formula, symmetry, system, method, median free path of the heat carriers [nm], thermal-conductivity-weighted median phonon group velocity [km s⁻¹], median lifetime of the phonons responsible for heat conduction [ps]
NaSm3GeS7, "P6_3, No. 173", at 600 K, r2SCAN, 22, 2.6, 7.4
NaHSeO4, P21/c, at 300 K, r2SCAN, 9.8, 2.0, 4.1
AgRhGeS4, "Imma, No. 74", at 600 K, r2SCAN, 33, 2.5, 11
BaCdAsF, "P4/nmm, No. 129", at 300 K, r2SCAN, 32, 1.9, 15
scheelite-type SrMoO4, I41/a, at 600 K, r2SCAN, 7.2, 2.5, 2.7
Mg2GaPN4, "Pmn2_1, No. 31", at 300 K, r2SCAN, 220, 4.7, 40
wolframite-type ScTaO4, -, at 600 K, r2SCAN, 16, 2.9, 5.3
GaMoO3, "C2/c, No. 15", at 600 K, r2SCAN+U, 43, 3.1, 12